Computed values

formula & symmetry & case & theory & remark & result \\
\hline
Ag$_{2}$In & Pnma, orthorhombic & (010)-oriented surface, thickness t = 4.2 Å & HISS & doubtful & density of states within about 0.2 eV of the Fermi level 0.249 states/eV per atom \\
SnCdSe$_{2}$ & P4/mmm, tetragonal & (110)-oriented surface, thickness t = 5.8 Å & DFT (PBEsol) & - & calculated band gap 0.00 eV \\